Calculated properties

Within PBEsol (partly with r²SCAN force constants) + T-matrix and Boltzmann transport, a boron-on-gallium substitution in ZnInGaO4 (R3m) (ordered structure, charge state +2, off-center B, free-carrier scattering neglected, defect concentration 1 × 10²⁰ cm⁻³) (remark: the same calculation in r2SCAN missed its lab check on dopants that give free carriers; the defect's scattering is probably a little low; the real, disordered material conducts heat much less well) is found to have an average phonon-defect relaxation rate 1/τ at 0.5 THz, force-constant change only of 0.098 ns⁻¹, an average phonon-defect relaxation rate 1/τ at 1 THz, force-constant change only of 1.5 ns⁻¹, an average phonon-defect relaxation rate 1/τ at 1.5 THz, force-constant change only of 9.5 ns⁻¹, an average phonon-defect relaxation rate 1/τ at 2 THz, force-constant change only of 47 ns⁻¹, an average phonon-defect relaxation rate 1/τ at 3 THz, force-constant change only of 91 ns⁻¹ and an average phonon-defect relaxation rate 1/τ at 4 THz, force-constant change only of 99 ns⁻¹.

A hafnium-on-germanium substitution in zinc blende GeSi (F-43m) (ordered structure, neutral charge state, off-center Hf, defect concentration 1×10²⁰ cm⁻³) was studied in PBEsol (partly with r²SCAN force constants) + T-matrix and Boltzmann transport (remark: the same calculation in r2SCAN missed its lab check; from a small supercell, whose images affect the defect strongly; the real, disordered material conducts heat much less well), where its average phonon-defect relaxation rate 1/τ at 0.5 THz, force-constant change only equals 0.064 ns⁻¹, its average phonon-defect relaxation rate 1/τ at 1 THz, force-constant change only equals 1.2 ns⁻¹, its average phonon-defect relaxation rate 1/τ at 1.5 THz, force-constant change only equals 8.7 ns⁻¹, its average phonon-defect relaxation rate 1/τ at 2 THz, force-constant change only equals 110 ns⁻¹, its average phonon-defect relaxation rate 1/τ at 3 THz, force-constant change only equals 81 ns⁻¹ and its average phonon-defect relaxation rate 1/τ at 4 THz, force-constant change only equals 66 ns⁻¹.